At the r2SCAN+rVV10 level, tetragonal Ca2Ni2CN (P4/mmm, tetragonal) shows a maximum Drude plasma frequency of 8.30 eV and a ratio of the highest to the intermediate plasma energy ħω_p of 5.7.
According to r2SCAN+rVV10, WTe2Br (Pmmn) has a maximum Drude plasma frequency of 4.19 eV and a ratio of the highest to the intermediate plasma energy ħω_p of 2.0.